Simulation summary

1. CdHf2MgO6 in Amm2: r2SCAN V/N 11.7 Å3/atom
2. BNi2Rh4Ti2 in I4/mmm: r2SCAN+rVV10 V/N 12.5 Å3/atom